First-principles data

crystal, space group, case, method, calculated Eg [eV], experiment
rhombohedral InSbSe3, R3m, "+1.5% biaxial strain in the (0001) plane, other dimensions held", mBJ, 0.86, "unstrained InSbSe3 (α, orthorhombic): band gap 1.1 eV"